Computed values

1. LaPt2Al2 (space group P4/mmm): r²SCAN crystal density 9.793 g cm⁻³, mean nearest-neighbour distance 2.695 Å, a 4.211 Å, unit-cell edge length c 5.575 Å, average Al-site bond length (4 nearest neighbors) 2.551 Å
2. Hg2MgSeTe3Zn (space group Pmm2, orthorhombic): HSE06 crystal density 6.247 g cm⁻³, mean nearest-neighbour distance 2.670 Å, a 4.472 Å, unit-cell edge length b 9.030 Å, unit-cell edge length c 6.270 Å, average Mg-site bond length (4 nearest neighbors) 2.775 Å
3. In2ZrBr6 (space group P-3m1): r2SCAN+rVV10 (remark: doubtful) crystal density 4.602 g cm⁻³
4. GaO3Y (space group R-3c, rhombohedral): r²SCAN crystal density 6.264 g cm⁻³, mean nearest-neighbour distance 2.014 Å, a 5.425 Å, unit-cell edge length c 12.89 Å, average Y-site bond length (3 nearest neighbors) 2.216 Å
5. TiVS2Te2 (space group P-6m2): r2SCAN+rVV10 crystal density 5.169 g cm⁻³, mean nearest-neighbour distance 2.578 Å, a 3.452 Å, unit-cell edge length c 13.02 Å, average V-site bond length (6 nearest neighbors) 2.680 Å
6. CuZn2Zr3 (space group P4/mmm, tetragonal): r²SCAN crystal density 7.201 g cm⁻³, mean nearest-neighbour distance 2.851 Å, a 3.280 Å, unit-cell edge length c 10.03 Å, average Zr-site bond length (12 nearest neighbors) 2.998 Å
7. As2BrHSr4 (space group R-3m, rhombohedral): r²SCAN crystal density 3.977 g cm⁻³, mean nearest-neighbour distance 3.087 Å, a 4.530 Å, unit-cell edge length c 40.97 Å, average As-site bond length (6 nearest neighbors) 3.053 Å
8. SeZr2 (space group P63/mmc, hexagonal): r²SCAN crystal density 6.596 g cm⁻³, mean nearest-neighbour distance 2.775 Å, a 3.510 Å, unit-cell edge length c 12.33 Å, average Zr-site bond length (6 nearest neighbors) 2.949 Å